r2SCAN+U gives monoclinic Be2V(PO4)2 in P21/c, monoclinic a heat of formation of -2.65 eV/atom.
r2SCAN gives monoclinic Sc2B3N5 in P21, monoclinic (spin polarization neglected) a calculated E_gap of 0.56 eV.